Computed values

Within r2SCAN meta-GGA, defect stannite ZnGa₂S₄ is found to have a V/N of 20.8 A^3/atom. Within r2SCAN meta-GGA, Ca₂MgMoO₆ (P2₁/c) is found to have a V/N of 11.5 A^3/atom. The (001) face of ZnIn₂TiO₆ (Pmmn) was studied in r2SCAN meta-GGA, where its surface energy per unit area equals 0.88 J m-2. NbIr₃PdAl (C2/m) was studied in r2SCAN meta-GGA, where its net magnetic moment μ equals 0.00 Bohr magnetons per atom.